DFT results

O4RuY (#14), (10-1) facet, outermost layer 2 O, subsurface O, from the bulk band edges by hybrid DFT (HSE06) -> conduction band minimum below the vacuum level 5.90 eV